First-principles data

[rev-vdW-DF2 on r2SCAN+rVV10 geometries] hydrogenated amorphous silicon, with 10% H (modelled as H12Si108), reaction Si-H + H2S → Si-SH + H2 of one molecule with one Si-H bond, at one 1.5 Å bond picked for a low product, with the attacked Si bonded to 1 H and 3 Si, and the leaving H to 1 Si (remark: the same calculation in r2SCAN+rVV10 missed its lab check on reaction energies; a learned potential made the glass; some cells of the glass have a lower form): reaction energy (from the free gas and the empty glass, with the by-product removed to the gas, negative if favourable) = -0.72 eV
[r2SCAN+rVV10//rev-vdW-DF2] the reaction N(CH3)2* → CH3NCH2* + H* on Si-terminated MnP-type RhSi(011) (axes b < a < c) precovered with 12.6 Si per nm², 1.58 nm² cell (remark: not checked against measurements; the surface itself rearranges; the search may have missed a lower arrangement of the layer): reaction energy (each species adsorbed separately) = -0.39 eV
[HSE06-D3(BJ)//r2SCAN+rVV10] otherwise clean germanium (001)-(2×1) surface, reaction CH2CH(CH3)2* → H* + CH2C(CH3)2(g) (β-hydride elimination; the group's β H atom goes to a surface Ge atom that is two bonds from its site) at the two atoms of one dimer (Ge-CH2CH(CH3)2 and Ge-H), 2.56 nm² cell (remark: not checked against measurements): reaction energy (to the separated products) = 1.96 eV, reaction energy (to the adsorbed products, before desorption) = 0.92 eV, desorption energy of the gaseous product = 1.04 eV
[RPBE//rev-vdW-DF2] reaction Ni(tmeda)Cl2* → Ni(CH3N(CH2)CH2CH2N(CH3)CH3)Cl2* + H* on Al-terminated Ni2Al3(10-11), tmeda: tetramethylethylenediamine (remark: this method puts whole depositions too far uphill; may be bound too weakly, as this method favours another spin): reaction energy (each species adsorbed separately) = -0.16 eV
[r2SCAN+rVV10//rev-vdW-DF2] the reaction HCOOH* → HCOO* + H* on Ru(10-15) precovered with 1.8 acac per nm², 1.69 nm² cell, acac: acetylacetonate (remark: not checked against measurements): reaction energy (each species adsorbed separately) = -1.21 eV
[rev-vdW-DF2] reaction Al(N(CH3)2)(acac)* → Al(acac)* + N(CH3)2* on Al/Cu-terminated η2-CuAl(001) (axes b < c < a), acac: acetylacetonate (remark: this method puts whole depositions too far uphill): reaction energy (each species adsorbed separately) = 0.54 eV
[r2SCAN+rVV10] clean platinum (111) surface, reaction MoOCl4 → MoOCl3* + Cl* (dissociative adsorption), 1.07 nm² cell (remark: not checked against measurements; its electronic state is in doubt; the path was followed in a higher electronic state): reaction energy (from the separated reactants to the product) = -2.96 eV
[r2SCAN+rVV10//rev-vdW-DF2] elementary step SiBrN(CH3)2* → SiN(CH3)2* + Br* on the Si-terminated ZrSi2(021) surface, axes c < a < b (remark: not checked against measurements): reaction energy (each species adsorbed separately) = -0.89 eV
[optB88-vdW//rev-vdW-DF2] elementary step Al(CH2CHCH2)Cl2* + * → Al(CH2CHCH2)Cl* + Cl* on NiAl(100) with Al termination (remark: this method puts whole depositions too far uphill): reaction energy (each species adsorbed separately) = -0.14 eV
[RPBE//rev-vdW-DF2] H2O* dissociation to OH* and H* on Ir(211) with 1.6 preadsorbed methylcyclopentadienyl groups per nm², 1.82 nm² cell (remark: not checked against measurements): reaction energy (each species adsorbed separately) = -0.68 eV
[r2SCAN+rVV10] otherwise clean AlN(10-10), reaction OH* → O* + H* (decomposition of an adsorbed fragment; the group's H moves to a surface N atom that is three or more bonds from its site, and its O atom bonds to a surface Al atom that is two bonds from its site) at two bonded surface atoms (Al-OH and N-H), 1.23 nm² cell (remark: not checked against measurements): reaction energy = 0.16 eV
[r2SCAN+rVV10//rev-vdW-DF2] N2O* dissociation to NO* and N* on Rh(111) with 1.9 preadsorbed methylcyclopentadienyl groups per nm², 1.57 nm² cell (remark: not checked against measurements; the slab's lower magnetic state isn't used): reaction energy (each species adsorbed separately) = -1.87 eV